First-principles data

We ran r²SCAN on an O atom (bonded to 1 In, 2 Ga and 1 Zn; 3.08 Å from the defect) at an O vacancy (charge 0; the missing O was bonded to 2 Ga and 1 Zn; nearest metals Ga at 1.5 Å, Ga at 1.6 Å, Zn at 2.1 Å, Zn at 3.4 Å and Ga at 3.5 Å) in amorphous indium gallium zinc oxide with an atomic ratio of In:Ga:Zn = 1:2:1 (remark: such values missed their lab check; a learned potential made the glass) and found that its ¹⁷O QCC (C_Q) is 1.51 MHz and its quadrupolar asymmetry is 0.49.

We ran r²SCAN with semicore states on an O atom (bonded to 3 In and 1 Zn at 1.95 to 2.25 Å) in amorphous indium gallium zinc oxide with an atomic ratio of In:Ga:Zn = 4:2:3 (quenched sample no. 2, free of defects) (remark: such values missed their lab check; a learned potential made the glass) and found that its ¹⁷O QCC (C_Q) is 2.65 MHz.

We ran r²SCAN on an O atom (bonded to 1 In, 1 Ga and 1 Zn; 3.14 Å from the defect) at an O vacancy (charge 0; the missing O was bonded to 1 In, 1 Ga and 1 Zn; nearest metals Ga at 1.4 Å, Zn at 1.6 Å, In at 2.4 Å, Ga at 3.1 Å and In at 3.4 Å) in amorphous indium gallium zinc oxide with an atomic ratio of In:Ga:Zn = 1:3:2 (remark: such values missed their lab check; a learned potential made the glass) and found that its ¹⁷O QCC (C_Q) is 5.56 MHz and its quadrupolar asymmetry is 0.28.

When an O atom (bonded to 2 In and 2 Zn; 2.88 Å from the defect) at an O vacancy holding one H (charge -1; as H on metal; the missing O was bonded to 1 In and 3 Zn; nearest metals Zn at 1.7 Å, In at 2.0 Å, Zn at 2.3 Å, Zn at 3.1 Å and Zn at 3.2 Å) in low-density amorphous InGaZnO4 (4.75 g/cm³) is calculated with r²SCAN (remark: such values missed their lab check; a learned potential made the glass; it may ionize in a larger cell; metals trap two of the electrons, and in HSE06 such forms are almost never as stable as charge +1), the ¹⁷O QCC (C_Q) is 3.05 MHz and the quadrupolar asymmetry is 0.57.

When an O atom (bonded to 3 Ga; 3.17 Å from the defect) at an O vacancy holding one H (charge +1; as H on metal; the missing O was bonded to 1 In and 3 Ga; nearest metals Ga at 2.0 Å, In at 2.3 Å, Ga at 2.4 Å, Ga at 2.9 Å and In at 3.6 Å) in a-InGaO (In:Ga = 1:5) is calculated with r²SCAN (remark: such values missed their lab check; a learned potential made the glass), the ¹⁷O QCC (C_Q) is 6.63 MHz and the quadrupolar asymmetry is 0.52.

When an O atom (bonded to 1 Ga and 3 Zn at 1.91 to 2.07 Å) in amorphous indium gallium zinc oxide with an atomic ratio of In:Ga:Zn = 1:1:4 (quenched sample no. 1, free of defects) is calculated with LAK on r²SCAN geometries (remark: such values missed their lab check; a learned potential made the glass), the ¹⁷O QCC (C_Q) is -1.29 MHz.

We ran LAK on r²SCAN geometries on an O atom (bonded to 2 In and 2 Zn at 1.93 to 2.20 Å) in amorphous In-Ga-Zn oxide (In:Ga:Zn = 5:1:3) (defect-free, quenched sample 2) (remark: such values missed their lab check; a learned potential made the glass) and found that its ¹⁷O QCC (C_Q) is -3.45 MHz.

We ran HSE06 on r²SCAN geometries on an O atom (bonded to 3 In at 2.09 to 2.16 Å) in amorphous In-Ga-Zn oxide (In:Ga:Zn = 2:3:1) (defect-free, quenched sample 1) (remark: such values missed their lab check; a learned potential made the glass) and found that its ¹⁷O QCC (C_Q) is 3.93 MHz.